Calculated properties

| crystal | space group | system | method | CBM depth below vacuum [eV] |
|---|---|---|---|---|
| CrPSe3S | C2/m | (1 1 -1) facet, Se termination above Se, P and Cr, from the bulk band edges | r²SCAN+rVV10 | 5.22 |